Simulation summary

NH₂/NH-terminated β-Si₃N₄(0001) (6.0 NH₂ nm⁻², 6.0 NH nm⁻²), band of the antisymmetric Si-N stretch of N bonded to Hf and two Si (one mode per cell) at the reacting site after the step N-H* + N-HfCl3* → (N)2HfCl2* + HCl (earlier: HfCl4 binds at N-H and loses Cl as HCl), simulation cell of 1.5 nm²; rev-vdW-DF2 (remark: not checked against measurements; the product may have lower forms); I_IR per cell (E ⊥ surface): 48 km/mol
SiO₂(101) (α-cristobalite, 4.9 single silanols/nm²), band of the Si-O stretch of OH bonded to Hf and Si (one mode per cell) at the reacting site after the step O-H* + HfI4 → O-HfI3* + HI, simulation cell of 1.6 nm²; rev-vdW-DF2 (remark: not checked against measurements; the product may have lower forms; less sure, as it couples to atoms that were held); I_IR per cell (E ⊥ surface): 39 km/mol
Ir(111), with a quarter layer of O in fcc hollows (2×2), band of the C-C stretch of CH bonded to two C and Ru (the lower in wavenumber of 2 such; 2 modes per cell) at the reacting site after the step RuCp2 → C10H9Ru* + H* (RuCp2 dissociates at a C-H bond of a ring), 1.0 nm² cell; r2SCAN+rVV10 (remark: not checked against measurements; the product may have lower forms); I_IR per cell (E ⊥ surface): 0.6 km/mol
(111)-oriented diamond with hydrogen termination (one H per topmost C), band of the bend of CH bonded to three C (mixed with the motion of the slab's own bonds; 8 modes per cell) at the reacting site after the step C-H* + Hf(NMe2)4 → C-Hf(NMe2)3* + HNMe2, simulation cell of 0.9 nm²; rev-vdW-DF2 (remark: not checked against measurements; the product may have lower forms); I_IR per cell (E ⊥ surface): 1.6 km/mol
otherwise hydrogen-covered silicon (110) face, band of the Ge-Si stretch of SiH3 bonded to Ge (one mode per cell) at the reacting site before the step SiH3* → SiH* + H2(g) (at two bonded surface atoms (Ge-SiH3 and Ge-H)), simulation cell of 1.3 nm²; GGA-PBEsol (remark: not checked against measurements); I_IR per cell (E ⊥ surface): 0.0 km/mol
amorphous InGaZnO₄ with a surface OH density of 6.9 nm⁻², band of the rock of CH2 bonded to C and Zn (mixed with the rock of CH3 bonded to C; one mode per cell) at the reacting site after the step O-H* + ZnEt2 → O-ZnEt* + C2H6, simulation cell of 1.2 nm²; rev-vdW-DF2 (remark: not checked against measurements; one small patch, and a learned potential made the glass; the product may have lower forms); I_IR per cell (E ⊥ surface): 0.0 km/mol
hydroxylated m-HfO₂(1̄11) (2.3 terminal OH and 2.3 μ-OH per nm²), band of the bend of OH bonded to two Hf (the highest in wavenumber of 3 such; one mode per cell) at the reacting site after the step O-H* + HfCl4 → O-HfCl3* + HCl, simulation cell of 1.3 nm²; r2SCAN+rVV10 (remark: not checked against measurements; the product may have lower forms); I_IR per cell (E ⊥ surface): 0.9 km/mol
Mo(110) with no preadsorbed species, band of the antisymmetric Mo-C stretch of C bonded to three Mo and O (mixed with the skeletal bend at C bonded to three Mo and O; one mode per cell) at the reacting site after the step Ru(dmbd)(CO)3 → Ru(dmbd)(CO)2* + CO* (dmbd = 2,3-dimethylbutadiene), simulation cell of 1.1 nm²; GGA-PBEsol (remark: not checked against measurements; the product may have lower forms); I_IR per cell (E ⊥ surface): 0.1 km/mol